{"formula": "monoclinic AgPbMgCl5", "sg": "C2/c", "xc": "r2SCAN+rVV10", "energy above hull [meV/atom]": 95, "cohesive energy [eV/atom]": 3.29, "density [g/cm³]": 4.14, "formation energy with spin-orbit coupling [eV/atom]": -1.418}
{"formula": "monoclinic NaGe6As6", "sg": "C2/m", "xc": "r2SCAN", "formation energy [eV/atom]": -0.10}
{"formula": "orthorhombic VRuRhPt", "sg": "Pmmm", "xc": "r2SCAN", "electrons per atom (filled shells, V 3d)": 3.8, "band centre from the Fermi level (filled shells, V 3d) [eV]": -2.45, "electrons per atom (filled shells, Ru 4d)": 7.3, "band centre from the Fermi level (filled shells, Ru 4d) [eV]": -2.82, "electrons per atom (filled shells, Rh 4d)": 8.2, "band centre from the Fermi level (filled shells, Rh 4d) [eV]": -3.28}
{"formula": "B2 LaMg", "sg": "Pm-3m", "xc": "r2SCAN", "bulk modulus [GPa]": 35}